LAK on r2SCAN geometries gives an O atom (bonded to 4 Zn at 1.95 to 2.04 Å) in amorphous In-Zn-O with In:Zn = 1:2 (quenched sample no. 5, free of defects) (remark: such values missed their lab check; a learned potential made the glass) a C_Q(¹⁷O) of 2.67 MHz.

r2SCAN with semicore states gives an O atom (bonded to 1 In, 1 Ga and 2 Zn at 1.87 to 2.14 Å) (the lower in coupling of 2 such) in amorphous 1:1:4 indium-gallium-zinc oxide (quenched sample no. 5, free of defects) (remark: such values missed their lab check; a learned potential made the glass) a C_Q(¹⁷O) of -2.55 MHz.

r2SCAN with semicore states gives an O atom (bonded to 3 Ga at 1.82 to 1.94 Å) in non-crystalline Ga2O3 (quenched sample no. 6, free of defects) (remark: such values missed their lab check; a learned potential made the glass) a C_Q(¹⁷O) of 5.30 MHz.

HSE06 on r2SCAN geometries gives an O atom (bonded to 4 In; 3.27 Å from the defect) at an O vacancy (charge 0; the missing O was bonded to 4 In; nearest metals In at 1.9 Å, In at 2.1 Å, In at 2.3 Å, In at 2.8 Å and In at 3.9 Å) in non-crystalline In2O3 (remark: such values missed their lab check; a learned potential made the glass; the structure isn't a minimum in HSE06; it may ionize in a larger cell) a C_Q(¹⁷O) of -2.51 MHz.